Calculated properties

Crystal & Case & Method & Fluorine–silicon bond length to the surface before the kick [Å] & net Bader charge of the kicked fluorine atom prior to recoil [e] \\
\hline
bare p(2×2) buckled-dimer (100) surface of silicon modified by adding 13.5 fluorine atoms per square nanometer & recoil ejection of F from the surface, F knocked outward at 0° to the surface normal, no atom higher, 1 F-Si bond to the substrate, 1.18 nm² supercell at 0 K & r2SCAN & 1.60 & -0.84 \\